[r2SCAN+rVV10] C14H14N2O3 in P-1: m_e* (DOS) = 6.6 m_e, effective DOS N_c (T = 300 K) = 4.3e+20 per cm³, gap to the next-higher conduction band = 0.14 eV, effective hole mass = 3.1 m_e, effective hole mass for density of states calculations = 5.7 m_e, effective DOS N_v (T = 300 K) = 3.4e+20 per cm³
[r2SCAN+U] monoclinic Mn2(SO4)(OH)2 in #15: m_e* (DOS) = 0.49 m_e, effective DOS N_c (T = 300 K) = 8.6e+18 per cm³, energy separation to the next conduction band of the same spin = 1.01 eV, effective hole mass = 6.6 m_e, effective hole mass for density of states calculations = 7.7 m_e, effective DOS N_v (T = 300 K) = 5.4e+20 per cm³